Calculated properties

According to rSCAN, the neutral In vacancy (VIn) (site 4 of 7) in In₇AlP₇As (Pm, no. 6) (cell size N_atoms = 32) (remark: doubtful: the moment doesn't fit the electron count, so bands are partly filled on this k-mesh) has a total magnetization of the cell of 1.548 μ_B and a maximum spin magnetic moment on a single atom of 0.267 μ_B.